[r²SCAN] TaRh2Cu (Pmmm): DOS near EF (about ±0.2 eV) = 0.347 states/eV per atom, average band velocity magnitude at EF = 3.362 10⁵ m/s
[r²SCAN] orthorhombic TaZrMg (Cmme): DOS near EF (about ±0.2 eV) = 0.935 states/eV per atom, GH = 33.62 GPa, VRH Young's modulus = 89.02 GPa, direction-averaged Drude plasma frequency = 4.043 eV, orientationally averaged ρλ figure of merit = 13.35 10⁻¹⁶ Ω m², Poisson's ratio (Hill) = 0.324
[rVV10] NbMoSeTe3 (P3m1), +3% biaxial strain in the (0001) plane (remark: doubtful: two programs disagree under rVV10): DOS near EF (about ±0.2 eV) = 0.467 states/eV per atom
[LDA] orthorhombic TiW3 (Pmm2), lattice fixed to that of W3Mo (remark: doubtful): DOS near EF (about ±0.2 eV) = 0.901 states/eV per atom
[r²SCAN] PdSiTe (F-43m): DOS near EF (about ±0.2 eV) = 0.177 states/eV per atom, average band velocity magnitude at EF = 4.628 10⁵ m/s, direction-averaged Drude plasma frequency = 1.864 eV, orientationally averaged ρλ figure of merit = 72.59 10⁻¹⁶ Ω m²
[GGA-PBEsol] orthorhombic Co2MoTa3 (Fmm2): DOS near EF (about ±0.2 eV) = 0.887 states/eV per atom, direction-averaged Drude plasma frequency = 3.199 eV, orientationally averaged ρλ figure of merit = 13.74 10⁻¹⁶ Ω m²
[GGA-PBEsol] tetragonal WTi5Sb2 (P-4m2) (remark: doubtful: the average over energy may be far from the value at the Fermi level itself, and can even change the other way): DOS near EF (about ±0.2 eV) = 1.460 states/eV per atom
[WC] cubic RhRuHf2 (Fm-3m), lattice fixed to that of Ti2RuRh: DOS near EF (about ±0.2 eV) = 0.624 states/eV per atom, average band velocity magnitude at EF = 4.695 10⁵ m/s
[HSE06] cubic TlLi3 (Fm-3m), under 3 GPa: DOS near EF (about ±0.2 eV) = 0.315 states/eV per atom, average band velocity magnitude at EF = 10.33 10⁵ m/s
[SCAN+rVV10] epsilon-SnAg3, (001) in-plane biaxial strain of -2%: DOS near EF (about ±0.2 eV) = 0.267 states/eV per atom, elastic strain energy = 8.669 meV atom⁻¹, average in-plane stress (tensile positive) = -3.162 GPa
[GGA-PBEsol] tetragonal TaCo2Si2 (I4/mmm): DOS near EF (about ±0.2 eV) = 0.468 states/eV per atom, GH = 117.4 GPa, VRH Young's modulus = 301.6 GPa, elastic stiffness coefficient c11 = 363.2 GPa, elastic stiffness coefficient c12 = 171.7 GPa, elastic stiffness coefficient c13 = 156.7 GPa
[r2SCAN+D3(BJ)+SOC] rhombohedral Sc2GeSe (R-3m), applied [0001]–[1-100] shear of +3.38%: DOS near EF (about ±0.2 eV) = 0.164 states/eV per atom, average band velocity magnitude at EF = 5.654 10⁵ m/s, elastic strain energy = 5.065 meV atom⁻¹, τ = 2.388 GPa
[vdW-DF3-opt2] D022 TaAl3 (I4/mmm): DOS near EF (about ±0.2 eV) = 0.169 states/eV per atom, average band velocity magnitude at EF = 3.227 10⁵ m/s
[HSE06] orthorhombic NiPtCoMn (Pmmm), (001)-plane biaxial strain: +1.5%, cell clamped out of plane: DOS near EF (about ±0.2 eV) = 0.262 states/eV per atom, spin polarization near the Fermi level = -36.22 %, maximum local spin moment = 4.262 Bohr magnetons, elastic strain energy = 5.732 meV atom⁻¹, average in-plane stress (tensile positive) = 4.388 GPa
[GGA-PBEsol] PtCuAl (Imm2): DOS near EF (about ±0.2 eV) = 0.287 states/eV per atom, average band velocity magnitude at EF = 9.241 10⁵ m/s, GH = 66.04 GPa, VRH Young's modulus = 177.4 GPa, direction-averaged Drude plasma frequency = 7.118 eV, orientationally averaged ρλ figure of merit = 9.371 10⁻¹⁶ Ω m²
[AM05] Ta2CrIr (P4/mmm), -3.6% biaxial strain in the (001) plane, other dimensions held: DOS near EF (about ±0.2 eV) = 0.592 states/eV per atom, average band velocity magnitude at EF = 4.042 10⁵ m/s
[rev-vdW-DF2] rhombohedral Ga2In2SbN5 (R3m): DOS near EF (about ±0.2 eV) = 0.369 states/eV per atom
[MN12-SX] orthorhombic PtNiMoTa (Pmmm): DOS near EF (about ±0.2 eV) = 0.396 states/eV per atom, average band velocity magnitude at EF = 7.003 10⁵ m/s
[HSE06] Mn3Ir (Pm-3m): DOS near EF (about ±0.2 eV) = 0.309 states/eV per atom, spin polarization near the Fermi level = -33.68 %, maximum local spin moment = 4.321 Bohr magnetons [observed: ordered moment 2.6 μB (L12 (AuCu3 type), for Mn)]
[MS2] hexagonal Hf2SiB6 (P6/mmm): DOS near EF (about ±0.2 eV) = 0.187 states/eV per atom
[r²SCAN] full-Heusler GaCo2Hf, ε_[111] = -2%, uniaxial: DOS near EF (about ±0.2 eV) = 0.325 states/eV per atom, average band velocity magnitude at EF = 4.448 10⁵ m/s, spin polarization near the Fermi level = 78.59 %, maximum local spin moment = 0.753 Bohr magnetons, elastic strain energy = 4.680 meV atom⁻¹, σ (uniaxial, tension positive) = -5.804 GPa
[SOGGA11] WGe2 (I4/mmm): DOS near EF (about ±0.2 eV) = 0.256 states/eV per atom, average band velocity magnitude at EF = 4.357 10⁵ m/s
[HSE06] orthorhombic NaSrBa2 (Pmmm) (remark: doubtful: it relaxed to a cell whose proportions differ from the given one's by over 8%): DOS near EF (about ±0.2 eV) = 0.816 states/eV per atom, average band velocity magnitude at EF = 4.100 10⁵ m/s
[PBEsol+SOC] trigonal TiWSi3C5 (P3m1), ε_[11-20] = -2.4%, uniaxial (remark: doubtful: the cells may differ in a second way, such as a distortion that only some of them made, so their differences needn't come from the stated change): DOS near EF (about ±0.2 eV) = 0.245 states/eV per atom
[r2SCAN+D3(BJ)] CaYC4 (Cmmm): DOS near EF (about ±0.2 eV) = 0.146 states/eV per atom
[LDA] trigonal Cr2TiSiC4 (P3m1): DOS near EF (about ±0.2 eV) = 0.382 states/eV per atom
[GGA-PBEsol] Ir2NiAgAl4 (Cmmm): DOS near EF (about ±0.2 eV) = 0.317 states/eV per atom, GH = 66.75 GPa, VRH Young's modulus = 178.2 GPa, Poisson's ratio (Hill) = 0.335, polycrystalline longitudinal elastic wave velocity vl = 5.163 km s⁻¹, polycrystalline shear wave velocity = 2.572 km s⁻¹
[LDA] tetragonal RuIrW2 (I4/mmm), lattice fixed to that of W2IrCo: DOS near EF (about ±0.2 eV) = 0.700 states/eV per atom, average band velocity magnitude at EF = 6.814 10⁵ m/s
[r²SCAN] Cu3Mn (R-3m) (remark: not the ground state): DOS near EF (about ±0.2 eV) = 0.435 states/eV per atom, average band velocity magnitude at EF = 5.041 10⁵ m/s, spin polarization near the Fermi level = -34.61 %, maximum local spin moment = 3.909 Bohr magnetons
[GGA-PBEsol] rhombohedral RhLa2 (R-3m), (0001) in-plane biaxial strain of -2.4%: DOS near EF (about ±0.2 eV) = 1.100 states/eV per atom, average band velocity magnitude at EF = 3.454 10⁵ m/s, elastic strain energy = 3.951 meV atom⁻¹, average in-plane stress (tensile positive) = -0.819 GPa
[vdW-DF-cx] tetragonal Fe2CdSiP (I4mm): DOS near EF (about ±0.2 eV) = 0.813 states/eV per atom
[HISS] Mo3W2Al (P4/mmm): DOS near EF (about ±0.2 eV) = 0.632 states/eV per atom